Calculated properties

When an added F atom (bonded to 2 Mo at 2.12 to 2.13 Å with an angle of 95°; 1.8 Å into the monolayer MoS2 from the interface) at an S vacancy with added 2 F (charge -1; spin moment 1 μB; 0.7 Å into the monolayer MoS2 from the interface) in a stack of single-layer MoS2 with an amorphous SiO2 overlayer is calculated with HSE06 on HSE06+D3(BJ) geometries (remark: one small model of the interface; includes a wider rearrangement of the stack; atoms move off their sites), the net charge on F from ground-state IAO population analysis is -0.51 e.